Simulation summary

formula & space group & case & functional & result \\
\hline
N$_6$Zn & C2 & under an applied pressure of 2 GPa & DFT-r2SCAN & median of the optical transition energies 6.186 eV \\
zinc-blende magnesium selenide & - & biaxially strained by -1.5% in the (001) plane & mBJ & median of the optical transition energies 7.384 eV \\
4H-tin disulfide & P6$_3$mc & under an applied pressure of 4 GPa & TASK & median of the optical transition energies 6.712 eV \\
Pb4SSe2Te & Cccm & - & mBJ & median of the optical transition energies 2.955 eV \\
HfSn3O8 & P422 & - & DFT-r2SCAN & median of the optical transition energies 8.920 eV \\
barium hexafluorozirconate & Fm$\bar{3}$m & - & DFT-r2SCAN & median of the optical transition energies 12.53 eV \\
GeF4 & I-43m & at 3 GPa & r2SCAN+D3(BJ) & median of the optical transition energies 14.36 eV \\
O$_2$P & Im$\bar{3}$ & - & r2SCAN+D4 & median of the optical transition energies 8.455 eV \\
CoH$_6$Rb$_3$ & Fm$\bar{3}$m & +2.4% (111) biaxial strain, out-of-plane dimension fixed & DFT-r2SCAN & median of the optical transition energies 6.776 eV; ΔE vs. the undeformed cell 2.795 meV per atom; average in-plane stress (tensile positive) 1.306 GPa \\
GaO$_3$Sb & Pnma & lattice parameters set to SbInO$_3$ values & DFT-PBEsol & median of the optical transition energies 5.575 eV \\
Cd$_2$MgSSe$_2$ & P$\bar{3}$m1 & - & WC & median of the optical transition energies 4.279 eV \\
CaCl$_6$CsSb & P312 & biaxially strained by +1% in the (0001) plane & DFT-r2SCAN & median of the optical transition energies 7.891 eV; ΔE vs. the undeformed cell 0.513 meV per atom; average in-plane stress (tensile positive) 0.250 GPa \\